DFT results

[transition-state theory on r2SCAN+rVV10] amorphous TiO2 with 4.1×10¹⁴ OH/cm², reaction O-H* + MoO2(acac)2 → O-MoO(OH)(acac)2* (MoO2(acac)2 = bis(acetylacetonato)dioxomolybdenum), A = 1.46 nm², P = 10 Pa (remark: this method missed its lab check on sticking probabilities; a higher saddle may lie on the way; a lower path may exist; a lower, reacted state exists; one patch of a glass that a learned potential made; the product can fall back, so it assumes a further step that takes 1 s; with estimated vibrations): log₁₀ of the net reaction rate per surface site (s⁻¹) at 150 °C, side reactions ignored = -7.2, log₁₀ of the net reaction rate per surface site (s⁻¹) at 250 °C, side reactions ignored = -6.4, log₁₀ of the net reaction rate per surface site (s⁻¹) at 350 °C, side reactions ignored = -8.1, log₁₀ of the net reaction rate per surface site (s⁻¹) at 450 °C, side reactions ignored = -9.4
[HSE06 on r2SCAN geometries] amorphous multicomponent oxide with In, Ga and Zn cations in a mole ratio of 1:1:2, O atom (bonded to 2 In and 1 Ga at 1.84 to 2.06 Å), defect-free quenched configuration #2 (remark: such values missed their lab check; a learned potential made the glass): nuclear quadrupole coupling constant C_Q of ¹⁷O = 6.54 MHz